DFT results

Mg on In's site next to N on O's site in bixbyite In2O3 (space group Ia-3) (charge +1, spin 1/2, on the In site with 6 O at a mean 2.19 Å, about C1 symmetry, nucleus: Mg with 5 O at 2.02 to 2.12 Å and 1 N at 2.34 Å, part of the defect, 2.34 Å from the atom with the most spin) was studied in PBEsol on HSE06 geometries, where its ²⁵Mg nuclear quadrupole coupling constant equals 11.0 MHz and its Voronoi spin population of the atom equals 0.015 electrons.
Mg on Zn's site next to W on In's site in InGaZnO4 (space group P2/m) (Ga and Zn ordered in rows, charge +1, spin 1, on the In site with 6 O at a mean 2.19 Å, about C1 symmetry, nucleus: Mg with 5 O at 1.96 to 2.21 Å, part of the defect, 3.57 Å from the atom with the most spin) was studied in r2SCAN on HSE06 geometries (remark: sensitive to the k-mesh), where its ²⁵Mg nuclear quadrupole coupling constant equals 3.81 MHz and its Voronoi spin population of the atom equals 0.001 electrons.
Within PBEsol on HSE06 geometries, Mg on Ge's site in α-quartz GeO2 (space group P3121) (charge +1, spin 3/2, about C2 symmetry, nucleus: Mg with 4 O at 1.90 to 1.97 Å, part of the defect, 1.97 Å from the atom with the most spin) (remark: a lower, rearranged state exists; the ground state is unsure) is found to have a ²⁵Mg nuclear quadrupole coupling constant of 6.24 MHz and a Voronoi spin population of the atom of -0.009 electrons.
Ti on the Mg site complexed with Al on the Mg site (Ti(Mg)–Al(Mg)) in MgO (charge 0, spin 3/2, about C2v symmetry, nucleus: Mg with 6 O at 2.09 to 2.33 Å, 2.95 Å from the atom with the most spin, mean of 2 alike) was studied in DD-PBE0 on HSE06 geometries, where its ²⁵Mg nuclear quadrupole coupling constant equals 6.07 MHz and its Voronoi spin population of the atom equals 0.034 electrons.
Within PBEsol on HSE06 geometries, H in an interstitial position complexed with Mg on the Al site (Hᵢ–Mg(Al)) in AlN (charge -1, spin 1/2, about Cs symmetry, nucleus: Mg with 4 N at 2.02 to 2.05 Å, part of the defect, 2.32 Å from the atom with the most spin) (remark: this charge is never the stable one) is found to have a ²⁵Mg nuclear quadrupole coupling constant of 2.24 MHz and a Voronoi spin population of the atom of 0.000 electrons.
Within DD-PBE0 on HSE06 geometries, a Si antisite on the C site complexed with Mg on the Si site (Si(C)–Mg(Si)) in 4H-SiC (4H polytype, charge +3, spin 1/2, on the quasi-cubic site of C and the quasi-cubic site of Si, about Cs symmetry, nucleus: Mg with 3 C at 2.15 to 2.52 Å and 3 Si at 2.37 to 2.39 Å, part of the defect, 2.37 Å from the atom with the most spin) (remark: the sign means little, as η is near 1) is found to have a ²⁵Mg nuclear quadrupole coupling constant of -16.6 MHz.
Si on the Ga site complexed with Mg on the Ga site (Si(Ga)–Mg(Ga)) in β-Ga₂O₃ (charge +1, spin 1/2, on the Ga site with 4 O at a mean 1.84 Å and the Ga site with 6 O at a mean 2.00 Å, about C1 symmetry, nucleus: Mg with 6 O at 2.00 to 2.14 Å, part of the defect, 2.14 Å from the atom with the most spin) was studied in HSE (remark: the sign means little, as η is near 1), where its ²⁵Mg nuclear quadrupole coupling constant equals 4.81 MHz and its electric field gradient asymmetry parameter equals 0.96.
Within DD-PBE0 on HSE06 geometries, a substitutional Sn impurity complexed with a substitutional Mg impurity (Sn(C)–Mg(C)) in cubic diamond (C) (charge -1, spin 1/2, about C1 symmetry, nucleus: Mg with 9 C at 1.82 to 2.07 Å and 1 Sn at 2.30 Å, part of the defect, 1.82 Å from the atom with the most spin) (remark: the sign means little, as η is near 1) is found to have a ²⁵Mg nuclear quadrupole coupling constant of -10.7 MHz.